Computed values

[DFT (PBEsol)] Sn3SeTe2 (space group P-3m1), at a pressure of 4 GPa: (V − V_0)/V_0 = -6.716 %
[DFT (PBE)] Al4AsSb3 (space group Cm), (010)-plane biaxial strain: +0.75%: electron effective mass m* = 0.09 mₑ
[r2SCAN+rVV10] Pb2ZnN2 (space group I4/mmm): calculated energy band gap = 0.0 eV
[DFT (PBEsol)] AgCo (space group P3m1): volume per atom = 14 Å^3/atom
[r2SCAN+D3(BJ)] NbMoReWS8 (space group Pmm2), +2% (010) biaxial strain, out-of-plane dimension fixed: calculated energy band gap = 0.0 eV
[PBE+D3(BJ)] NaAgO4 (space group P2/m) (remark: doubtful: it includes the strain energy of another functional's geometry): ΔE_f = -0.4 eV/atom
[DFT (PBE)] CsRb3H2Br2 (space group I4/mmm): harmonic average of the effective mass of holes over crystal directions = 1.563 mₑ, Hill shear modulus = 6.47 GPa, aggregate Young's modulus Y (VRH) = 16.28 GPa, stiffness matrix element C11 = 25.33 GPa, stiffness matrix element C12 = 4.56 GPa
[PET-OMAD-S (machine-learned potential)] HfTi2VSi4 (space group Pmmm): ΔE_f = -0.5 eV/atom
[MACE-MPA-0 (machine-learned potential)] Cd2Bi2O7 (space group Fd-3m) (remark: without LO-TO splitting): top zone-centre optical mode = 664 cm⁻¹
[DFT (PBEsol)] VNbO4 (space group Cmmm), +2.4% uniaxial strain along [100]: calculated energy band gap = 0.0 eV
[DFT (r2SCAN)] Mg2Cd2SeTe3 (space group Amm2): calculated minimum direct band gap = 1.622 eV
[DFT (PBEsol)] CsCr2P2 (space group I4/mmm): mean density of states in a window of roughly ±0.2 eV centred on E_F = 0.585 states/eV per atom, spin polarization near the Fermi level = 25.56 %, Hill shear modulus = 25.11 GPa, aggregate Young's modulus Y (VRH) = 62.30 GPa, stiffness matrix element C11 = 77.87 GPa, stiffness matrix element C12 = 28.02 GPa